DFT results

formula	system	method	remark	result
clean Si-Co-Si trilayer-terminated CoSi2(111)	I atom (bonded to Si) of intact adsorbed SiI4, adsorption density 0.91 nm⁻²	r²SCAN on r²SCAN+rVV10 geometries	at best metastable, as a reacted form is lower; a charge-transfer final state, so the main line may lie higher	Bader charge on I in the core-hole state, including the charge of the hole 0.02 e; Bader electrons gained by the adsorbate upon core-hole creation (overestimates the charge transfer) 0.78
bare TiN(100)	I atom (in I3Si; bonded to Si, and to Ti of the surface; one of 2 alike) of reacted SiI4 (split into I3Si (on Ti) and I (on Ti)), coverage 0.86 per nm²	r²SCAN on r²SCAN+rVV10 geometries	other products may be lower	Q_Bader of I (ground state) -0.48 e; Bader charge on I in the core-hole state, including the charge of the hole 0.02 e; Bader electrons gained by the adsorbate upon core-hole creation (overestimates the charge transfer) 0.68